Calculated properties

Al$_{4}$Nb$_{2}$Zr in I4/mmm, #139 was studied in BEEF-vdW, where its volume equals 17.7 Å³/atom.
Within LDA, a (110)-oriented surface of C$_{2}$CoLa in Amm2, #38 (11.8-Å-thick slab) is found to have an ionization energy of 3.34 eV.
Within LDA, Pb$_{Ga}$ in Ga$_{4}$PtRh in P4/mmm, #123 (substitution level 1/16) is found to have a density of states within about 0.4 eV of the Fermi level of 0.465 states/eV per atom.
A two-dimensional structure of F$_{2}$O$_{2}$W in Cc, #9 (1 ML) was studied in HSE06, where its calculated smallest direct gap equals 4.614 eV.
Ga substituting for Sn in SnGe2Si9 in Cm (1 in 4) was studied in PBEsol (remark: doubtful: it relaxed to a cell whose proportions differ from the given one's by over 8%), where its substitution energy equals -0.05 eV.
MnPt$_{2}$Sc in I4/mmm, #139 was studied in r2SCAN+rVV10 (remark: doubtful: it includes the strain energy of another functional's geometry), where its formation energy equals -1.03 eV/atom.
Within r2SCAN+rVV10, the (110) surface of Sc5PtNi4 in P4/mmm (8.9 Å film) is found to have a surface energy of 1.60 J/m2.
Within PBEsol+D3(BJ), the (100) surface of U2W in I4/mmm (6.8 Å film) is found to have a work function of 3.62 eV.
Within optB88-vdW, V$_{N}^{0}$ in Th3P4-type Hf$_{3}$N$_{4}$ (N-rich limit, 28-atom supercell) (remark: doubtful: it includes the strain energy of another functional's geometry) is found to have a formation energy of 4.04 eV.
A neutral P vacancy in Sc8P3Te3S in R-3m (30-atom cell, from the pure elements) was studied in r2SCAN+rVV10, where its formation energy equals 4.41 eV.
Within HSE06, I$_{6}$Na$_{2}$SnSr in R3, #146 is found to have a calculated widest gap near the Fermi level of 3.727 eV and a calculated gap between filled and empty levels of 3.727 eV.
The (100) surface of Cd2ZnS2Te in Imm2 (8.3 Å film) was studied in PET-MAD-S 1.6+D3(BJ) (machine-learned potential), where its surface energy equals 0.45 J/m2.